Simulation summary

RPBE//r2SCAN+rVV10 gives the reaction O-WF4(OH)* + H2O → O-WF3(OH)2* + HF (co-reactant's ligand exchange; following O-H* + WF6 → O-WF5* + HF and then O-WF5* + H2O → O-WF4(OH)* + HF; the grafted W is bonded to one O of the surface) on α-cristobalite SiO2(101) with 4.9 single silanols per nm² (1.63 nm² cell) (remark: not checked against measurements) an adsorption energy before reaction (negative if bound) of -0.42 eV, a reaction energy (from the separated reactants to the separated products) of 0.38 eV, a reaction energy (from the separated reactants to the separated products, at the best site found) of 0.35 eV, a reaction energy (from the separated reactants to the adsorbed products, before desorption) of 0.10 eV and a desorption energy of the gaseous product of 0.27 eV.